Simulation summary

With r²SCAN+rVV10, we obtain for a substrate-free film of 10 cation planes cut parallel to (110) from a halite-type GaN crystal (Fm-3m) (2 by 2 cell, each surface having taken up 5 H2O for every 50 Å²) (remark: not checked against measurements) a magnitude of the cation off-centring relative to the anions, parallel to the surface, at the centre of the film of 0.037 Å and a magnitude of the out-of-plane cation–anion polar displacement at the film center of 0.000 Å.
With r²SCAN+rVV10, we obtain for a substrate-free ZrO2 film 6 cation layers thick, cut parallel to the (110) plane of the tetragonal P42/nmc crystal (planes indexed in a 3.6 Å × 3.6 Å × 5.2 Å cell, 3 O → 2 N exchanges at a coverage of 1 per 26 Å² cell on each face) (remark: not checked against measurements; it may have no barrier to the lower form; only metastable) a magnitude of the cation off-centring relative to the anions, parallel to the surface, at the centre of the film of 0.126 Å and a magnitude of the out-of-plane cation–anion polar displacement at the film center of 0.000 Å.